Computed values

crystal, symmetry, system, theory, result
Ba4GeBr10, I4/m, -, HSE06 hybrid DFT, theoretical band gap 4.06 eV
GdPt3Ge, P4mm, on the lattice of ScPt3Ge, OFR2, magnetic moment per atom 1.40 μ_B/atom